Within DFT (r2SCAN), Y2Ga4AlBN8 in #38 is found to have a directionally averaged hole effective mass (harmonic mean) of 1.090 m_e and a median photon energy of the optical transitions of 6.841 eV.
Within hybrid DFT (HSE06), La6P2SbAs3 in #8 (remark: doubtful: it includes the strain energy of another functional's geometry) is found to have an enthalpy of formation of -1.74 eV atom⁻¹.